Simulation summary

monoclinic LuAM in No. 14 / r2SCAN+rVV10 / density 7.77 g/cm³ / energy above competing phases 55 meV/atom / cohesive energy 7.14 eV/atom
triclinic Li5Fe3Sb2O10 in No. 1 / derived from displacements and Berry phases for the dielectric response (r2SCAN+U) / lowest polar vibration 63 cm⁻¹
rhombohedral AgBiP2Se6 in No. 148 / a photodiode's simulation (drift-diffusion, with HSE06's gap and AMSET on r2SCAN's bands) / photodiode bandwidth 0.42 GHz / bandwidth-efficiency product 0.42 GHz / saturation current density 34.0 A/cm² / quantum efficiency at 355 nm 100 %
orthorhombic gadolinium magnesium oxide Gd2MgO4 in No. 62 / derived from displacements and Berry phases for the dielectric response (r2SCAN) / mean frequency of the polar vibrations 212 cm⁻¹
scheelite strontium tungstate / strained cells' stresses (r2SCAN) / longitudinal modulus, as AMSET was given it 121 GPa
β-silicon nitride / DFT-HSE06 / calculated band gap 5.77 eV; vs experiment: Si3N4 (amorphous): band gap 5.0 eV (stoichiometric)
monoclinic Zr2ON2(001) surface in No. 12 / r2SCAN+rVV10 / surface energy 1.79 J/m²
PbTiS2 in R-3m / r2SCAN+rVV10 / formation energy -1.20 eV per atom
monoclinic lanthanum bismuth telluride LaBi3Te6 in No. 11 / r2SCAN+rVV10 / static dielectric constant 35.8
rhombohedral aluminum vanadium oxide AlVO3 in No. 148 / r2SCAN+U, with HSE06's ε∞ / static dielectric constant 16.2
hexagonal Sc3SeS2 in No. 194 / DFT-r2SCAN / volume 18.5 Å³ per atom
hexagonal niobium vanadium boride NbVB4 in No. 191 / phonons alone in r2SCAN, at 300 K / mean free path of electrons at 300 K in r2SCAN, with any correction for spin-orbit coupling 7.3 nm / phonon-limited resistivity at 300 K 10.50 μΩ cm